formula, space group, functional, electron occupation of the 3p subshell per sulfur atom, band center ε_3p − E_VBM of occupied S states [eV]
NaMgPSO₃·9H₂O, "P2₁, no. 4", r²SCAN+rVV10, 4.8, -0.88